Calculated properties

ZnSe (F-43m), Cu on Zn's site at the Se core of the 30° Shockley partial, Burgers vector 1/6⟨112⟩, line along ⟨110⟩, glide plane (111), lowest core structure found, one defect per 16.0 Å of line | r²SCAN (remark: not checked against measurements; includes the potential of a charged line, which depends on the cell) | core-site defect level (+1/0) above bulk Ev 0.90 eV | core-site defect level (0/-1) above bulk Ev 1.06 eV
m-zirconium dioxide, Ca_Zr–V_O complex, charge-state-specific ground-state geometry | HSE (remark: the supercell may bias an open shell's anisotropy; not checked against measurements) | defect level E(-1/-2) − Ev, hydrostatic strain with ΔV/V₀ = -1.5% 4.905 eV | defect level E(-1/-2) − Ev, hydrostatic strain with ΔV/V₀ = +1.5% 4.865 eV | (-1/-2) charge transition level above the VBM at -2% biaxial strain in the (001) plane 5.017 eV | (-1/-2) charge transition level above the VBM at +2% biaxial strain in the (001) plane 4.789 eV | thermodynamic transition level ε(-1/-2) relative to the valence band maximum, uniaxial stress along [100] giving -1% strain 4.906 eV | thermodynamic transition level ε(-1/-2) relative to the valence band maximum, uniaxial stress along [100] giving +1% strain 4.851 eV
amorphous 3:2:1 indium-gallium-zinc oxide, Ga atom (with a share of the trapped electrons; neighbours O at 1.89, 1.90 and 1.93 Å; nearest metal Zn at 2.53 Å; 1.65 Å from the defect) at an O vacancy (charge 0; the missing O was bonded to 1 In, 1 Ga and 1 Zn; nearest metals Zn at 1.5 Å, Ga at 1.7 Å, In at 2.5 Å, In at 3.1 Å and Ga at 3.4 Å) | r²SCAN (remark: such values missed their lab check; a learned potential made the glass) | ⁷¹Ga C_Q -17.1 MHz | electric field gradient asymmetry parameter 0.17
initially bare cubic TaN(100), then modified (added O: 5.2 per nm²), recoil ejection of N from the surface, 0.77 nm² slab at 0 K, N launched at 10.39 eV along the outward normal from 0.81 Å below the top atom, 3 bonds to substrate Ta, single run | r²SCAN molecular dynamics | atomic-sphere magnetic moment of the N at t = 4.62 fs 0.00 μ_B | atomic-sphere magnetic moment of the N at t = 9.91 fs 0.01 μ_B | atomic-sphere magnetic moment of the N at t = 15.34 fs 1.00 μ_B | atomic-sphere magnetic moment of the N at t = 23.05 fs 1.32 μ_B | atomic-sphere magnetic moment of the N at t = 33.39 fs 1.56 μ_B | atomic-sphere magnetic moment of the N at t = 43.34 fs 1.70 μ_B
amorphous In-Ga-Zn oxide (In:Ga:Zn = 5:1:6), O atom (bonded to 4 Zn; 3.66 Å from the defect) at interstitial H (charge -1; as a hydroxyl; nearest metals Zn at 2.5 Å, Zn at 2.6 Å, Ga at 2.7 Å, In at 2.7 Å and In at 2.8 Å) | r²SCAN (remark: not checked against measurements; a learned potential made the glass; it may ionize in a larger cell; metals trap two of the electrons, and in HSE06 such forms are almost never as stable as charge +1; includes a lasting rearrangement of the glass; without the cell's charged background, about 0.2 eV higher per unit of positive charge; with the core hole its sign may differ) | initial-state O 1s core-level shift (CLS) from the mean O binding energy in the defect-free film -0.16 eV | change in the atom's initial-state O 1s binding energy on introducing the defect 0.00 eV
hydroxylated α-cristobalite SiO2(101) (single silanols, 4.9 OH/nm²), C atom (in C5H12CuNO; bonded to 3 H and C) of the adsorbed product of the step O-H* + Cu(dmap)2 → O-Cu(dmap)* + Hdmap (dmap = 1-dimethylamino-2-propoxo), coverage = 0.61/nm2 | HSE06 ΔSCF on r²SCAN+rVV10 geometries (remark: not checked against measurements; the product may have lower forms) | C 1s XPS peak shift in binding energy, referenced to C with 4 bonded H neighbours in CH4 vapour 0.05 eV
reactant-side complex (gas-phase protolysis, Al(CH3)2(OH) + H2O → Al(CH3)(OH)2 + CH4), 2S+1 = 1 | PW6B95-D3(BJ)//ωB97X-D3(BJ) (remark: not checked against measurements) | enthalpy change from the free reactants at 298 K -70.5 kJ mol⁻¹
gaseous Nb(tBu)Cl4⁻, doublet, anion of: (tert-butyl)tetrachloroniobium | ωB97X-D3(BJ) | lowest Hirshfeld spin population on a single Cl atom 0.00 | highest Cl Hirshfeld spin population 0.06
alpha-Al2O3 (R-3c), Mg on Al's site next to Zr on Al's site, charge -1, spin 1/2, about C1 symmetry, nucleus: O with 3 Al at 1.82 to 1.94 Å and 1 Zr at 2.09 Å, 2.09 Å from the atom with the most spin | PBEsol on HSE06 geometries | isotropic hyperfine parameter a for ¹⁷O 3.01 MHz | anisotropic ¹⁷O hyperfine coupling constant b (A∥ = a + 2b) -5.31 MHz | ¹⁷O quadrupolar coupling constant CQ -2.61 MHz | atomic spin population (Voronoi partitioning) 0.066 electrons
a free-standing (101) film of 8 cation layers cut from polar orthorhombic (Pca21) HfO2, polar axis c, with 5 H2O taken up on each face per 36 Å² cell | one-shot HSE06 on r²SCAN+rVV10 orbitals and geometries (remark: not checked against measurements; the lowest empty level may be a vacuum state; some molecules are loosely bound and turn easily; sensitive to the arrangement of H; the k-mesh can miss a band edge) | electron affinity χ of the positively poled surface 0.62 eV | Eea (negatively polarised face) 4.68 eV | calculated Eg (counting any surface states) 3.79 eV
hydroxylated wz-ZnO(0001) (5.6 μ-OH nm⁻²), Si atom (bonded to H and 3 Cl, and to O of the surface) of intact adsorbed SiHCl3, coverage = 0.92/nm2 | PBEsol ΔSCF on r²SCAN+rVV10 geometries (remark: not checked against measurements; the slab has an unscreened polarization field; at best metastable, as a reacted form is lower; a bond of the surface opens) | Si 2p3/2 XPS chemical shift with respect to Si bound to H and 3 Cl in gas-phase SiHCl3 -3.45 eV
zinc-blende gallium phosphide (F-43m), Cd_Ga–Mg_Ga complex, charge-state-specific ground-state geometry | r²SCAN (remark: the pair may not be bound; not checked against measurements) | (-/2-) defect level above the top of the valence band 0.38 eV | shift per unit pressure of the (-1/-2) defect level measured from the valence band edge, ET − EV 3 meV/GPa | pressure derivative of the (-1/-2) level depth below the conduction-band minimum -22 meV/GPa
unpassivated, adsorbate-free Si(001) surface, 2×1, reaction SnH4(g) → SnH3* + H* (dissociative adsorption) at the two atoms of one dimer (bare Si and bare Si), A = 2.36 nm² per surface cell | rev-vdW-DF2//r²SCAN+rVV10 (remark: not checked against measurements) | adsorption energy prior to reaction, negative for binding -0.67 eV
Al(CH3)I2(ads) → Al(CH3)I(ads) + I(ads) on the Mo(110) surface | harmonic transition-state theory on RPBE//rev-vdW-DF2 (remark: a bond is so stretched that an adsorbate may be little more than its pieces; a pose with a barely broken bond is lower) | log10 of the rate constant of the forward reaction in s⁻¹ at 200 °C 11.1 | log10 of the rate constant of the forward reaction in s⁻¹ at 300 °C 11.3 | log10 of the rate constant of the forward reaction in s⁻¹ at 400 °C 11.5
reaction Ni(tmeda)(C2H5)Cl* → Ni(tmeda)Cl* + C2H5* on Ni(111), tmeda: tetramethylethylenediamine | rev-vdW-DF2 (remark: this method missed its lab check; the barrier may be too low, as DFT didn't follow the whole path) | intrinsic activation energy of the surface step, from the adsorbed reactant 0.17 eV
Rh(CH2CHCH2)3 adsorbed on Rh(211) precovered with 7.9 O per nm², 1.78 nm² cell | optB88-vdW//rev-vdW-DF2 (remark: the same calculation in rev-vdW-DF2 missed its lab check on clean surfaces) | E_ads (negative if bound) -1.98 eV